First-principles data

At the DFT-PBEsol level, Pt_Ni (6-fold site) in B₂CaNi₇Sr₂ in #12 (1 in 21) shows a density of states within about 0.4 eV of the Fermi level of 0.371 states/eV per atom.